amorphous Ga0.7Zn0.3O1.35 was studied in r2SCAN+rVV10 (remark: a learned potential made the glass), where its density equals 5.348 g/cm³, its Young's modulus equals 112.337 GPa, its mean coordination of the cations equals 4.463, its mean bond length equals 1.912 Å and its formation energy equals -1.896 eV/atom.
amorphous Ta0.84Ba0.16O2.26 was studied in r2SCAN with HSE06's shift (remark: a learned potential made the glass), where its calculated Tauc gap equals 4.767 eV and its refractive index at 633 nm equals 2.026.